Y6TeO12 [R-3, no. 148], yttrium vacancy defect (Vac_Y), in the growth that favours it most / r2SCAN with HSE06 band edges (remark: further charges may be stable) / midgap formation energy 4.01 eV
BeTe [F-43m, no. 216], copper atom occupying a beryllium lattice site (Cu_Be), in the growth that favours it most / r2SCAN with HSE06 band edges / midgap formation energy -0.10 eV
Sr2ScAlSe5 [Cmc21], (100) surface, ending in Sr2ScAlSe5 over Sr2ScAlSe5, from the bulk band edges / r2SCAN+rVV10 / ionization potential (IP) 5.21 eV
TbCo2B2 [I4/mmm, no. 139], (001) slab, outermost layer half a layer of Tb, subsurface B / DFT (r2SCAN) / outward relaxation of surface Tb atoms relative to the slab center -0.32 Å
Ba2AuZn [R3m] / r2SCAN+rVV10 / E_exf per unit area 32.1 meV/Å^2 / E_exf per atom 149 meV atom⁻¹ / single-layer electronic density of states at the Fermi energy 1.07 per eV per atom / single-layer work function Φ 2.70 eV / single-layer thickness (outermost atoms, center to center) 4.07 Å
chalcopyrite ZnSiAs2, phosphorus atom occupying a silicon lattice site (P_Si), in the growth that favours it most / r2SCAN with HSE06 band edges / midgap formation energy 1.19 eV
RbTmO2 [R-3m], Tm vacancy, in the growth that favours it most / r2SCAN with HSE06 band edges / midgap formation energy 1.53 eV
MgZrNi2Bi2 [I-42d, no. 122], (101) slab, outermost layer half a layer of Ni, subsurface MgBi / DFT (r2SCAN) / outward relaxation of surface Ni atoms relative to the slab center -0.34 Å
Cu2O [Pn-3m], Mo migration by the interstitial mechanism, cuprite, charge +2 / DFT (r2SCAN) (remark: The search reached its limit of time before it had tried every likely hop, so a lower path is likelier than usual; The other spins' values for the smaller cell count from the closed shell's lowest compact form, which in r2SCAN lies 0.32 eV above this record's lowest form in that cell) / 3D migration barrier 1.33 eV
GaAlSb2 [I-42d, no. 122], self-trapped hole (STH) / r2SCAN+rVV10 (remark: no self-trapped carrier was found) / polaron self-trapping energy 0.00 eV
PbAs2O6 [P-31m, no. 162], native lead interstitial (Pb_i) / r2SCAN with HSE06 band edges (remark: further charges may be stable) / (+2/+1) double donor level above the valence band 2.95 eV / (+2/+1) double donor level below the conduction band 0.91 eV / (+1/0) donor level above the valence band 3.27 eV / donor ionization energy (+1/0) 0.59 eV
monoclinic ZrO2, gallium-niobium pair (Ga_Zr–Nb_Zr) / hybrid DFT (HSE06) (remark: the host may rearrange around Ga_Zr–Nb_Zr(+2)) / (+2/+1) double donor level above the valence band 0.37 eV / (+2/+1) double donor level below the conduction band 4.84 eV